First-principles data

Within transition-state theory on optB88-vdW//r2SCAN+rVV10, the reaction Si(nBu)(OH)3 → C4H11O3Si* + H* (by O-H scission, opening one of the surface's Si-O bonds; Si(nBu)(OH)3 = butyltrihydroxysilane) on methyl-terminated amorphous SiO2 with residual OH (2.8 Si-CH3 and 1.4 OH per nm²), a model of SiOCH (at a gas pressure of 10 Pa, in a 1.45 nm² simulation cell) (remark: r2SCAN+rVV10 missed its lab check on sticking probabilities; one patch of a glass that a learned potential made; the product can fall back, so it assumes a further step that takes 1 s; the slab may have a lower form) is found to have a log10 of the net rate per site in s⁻¹ at 150 °C, ignoring competing reactions of 0.9, a log10 of the net rate per site in s⁻¹ at 250 °C, ignoring competing reactions of -1.4, a log10 of the net rate per site in s⁻¹ at 350 °C, ignoring competing reactions of -3.7 and a log10 of the net rate per site in s⁻¹ at 450 °C, ignoring competing reactions of -5.3.
Within transition-state theory on r2SCAN+rVV10, the reaction Ru(EtCp)2 → C14H17Ru* + H* (by C-H scission; Ru(EtCp)2 = bis(ethylcyclopentadienyl)ruthenium) at a full inhibitor layer of 1,3-dimethylimidazol-2-ylidene (bound by IMe → C5H7N2* + ½ H2; 3.8 per nm²) on clean ruthenium (0001) surface (at a gas pressure of 10 Pa, in a 1.57 nm² simulation cell) (remark: not checked against measurements; a higher saddle may lie on the way; assumes that the H is carried off; with estimated vibrations) is found to have a log10 of the net rate per site in s⁻¹ at 150 °C, ignoring competing reactions of -24.4, a log10 of the net rate per site in s⁻¹ at 250 °C, ignoring competing reactions of -20.1 and a log10 of the net rate per site in s⁻¹ at 350 °C, ignoring competing reactions of -17.1.
Within transition-state theory on optB88-vdW//r2SCAN+rVV10, the reaction Ru(dmbd)(CO)3 → Ru(dmbd)(CO)2* + CO* (Ru(dmbd)(CO)3 = tricarbonyl(2,3-dimethylbutadiene)ruthenium) at a full inhibitor layer of ethanol (bound by EtOH → C2H5O* + ½ H2; 4.7 per nm²) on clean copper (111) surface (at a gas pressure of 10 Pa, in a 1.48 nm² simulation cell) (remark: not checked against measurements; from a constrained structure, not a true saddle; the inhibitors move aside, over an unknown barrier; the product can fall back, so it assumes a further step that takes 1 s; with estimated vibrations) is found to have a log10 of the net rate per site in s⁻¹ at 150 °C, ignoring competing reactions of -25.2, a log10 of the net rate per site in s⁻¹ at 250 °C, ignoring competing reactions of -23.6 and a log10 of the net rate per site in s⁻¹ at 350 °C, ignoring competing reactions of -22.4.
The reaction MoO2Cl* + H2 → MoHO2* + HCl on hydroxylated monoclinic ZrO2(-111), with 4.5 bridging OH per nm², carrying the product of O-H* + MoO2Cl2 → O-MoO2Cl* + HCl (1.33 nm² cell, gas at 10 Pa) was studied in transition-state theory on HSE06-D3(BJ)//r2SCAN+rVV10 (remark: not checked against measurements; the precursor's own reaction is doubtful), where its log10 of the net rate per site in s⁻¹ at 150 °C, ignoring competing reactions equals -15.4, its log10 of the net rate per site in s⁻¹ at 250 °C, ignoring competing reactions equals -12.0, its log10 of the net rate per site in s⁻¹ at 350 °C, ignoring competing reactions equals -9.6 and its log10 of the net rate per site in s⁻¹ at 450 °C, ignoring competing reactions equals -7.9.